DFT results

compound; case; method; d_min(O–Mo), adsorbate O to surface Mo [Å]
incoming O atom adsorbed on Mo(110) with 1.7 (CH3)3CN per nm² already on the surface; 1.75 nm² cell; rev-vdW-DF2; 2.05